According to DFT (PBEsol), TaSn2 (P3112, No. 151) has a N(E) within ~0.4 eV of EF of 0.425 states/eV per atom. According to WC, a neutral In-on-Au antisite in AuInSn (F-43m) (24-atom cell) (remark: doubtful) has a N(E) within ~0.4 eV of EF of 0.366 states/eV per atom. According to HSE06 hybrid DFT, neutral N_i in La2ScTe2S2 (I4/mmm, No. 139) (35-atom cell) has a N(E) within ~0.4 eV of EF of 0.306 states/eV per atom. At the r2SCAN meta-GGA level, Pt3Au (R-3m, No. 166) shows a N(E) within ~0.4 eV of EF of 1.111 states/eV per atom. According to DFT (PBEsol), ordered Ta0.5Nb0.5W (Fm-3m, No. 225) has a N(E) within ~0.4 eV of EF of 0.721 states/eV per atom. At the HSE12 level, LaAg3Al2 (P6/mmm, No. 191) shows a N(E) within ~0.4 eV of EF of 0.420 states/eV per atom. At the r2SCAN meta-GGA level, Ba2Pt3Cu (R-3m) shows a N(E) within ~0.4 eV of EF of 0.411 states/eV per atom, a Hill-averaged shear modulus GH of 34.23 GPa, an E_VRH of 92.02 GPa, an elastic stiffness c11 of 156.1 GPa, an elastic stiffness c12 of 75.05 GPa and an elastic stiffness c13 of 67.29 GPa. At the HISS level, La2Au4Al3Si (P-4m2, No. 115) shows a N(E) within ~0.4 eV of EF of 0.386 states/eV per atom. According to DFT (PBEsol), neutral v_Pt (next to 4 Au and 8 Pt) in Pt6AuGa (P4/mmm, No. 123) (32-atom cell) has a N(E) within ~0.4 eV of EF of 0.877 states/eV per atom. According to HSE06 hybrid DFT, Bi_Ag (3-fold site) in Ag5Pb2O6 (P-31m, No. 162) (1 in 10) has a N(E) within ~0.4 eV of EF of 0.183 states/eV per atom. At the mBEEF level, neutral Ge_Pd in Ca3PdGa3Ge2 (P31m, No. 157) (54-atom cell) shows a N(E) within ~0.4 eV of EF of 0.255 states/eV per atom. At the SCAN level, Ag_Ir in IrAl6Si2 (P31m, No. 157) (1 in 6) (remark: doubtful) shows a N(E) within ~0.4 eV of EF of 0.264 states/eV per atom.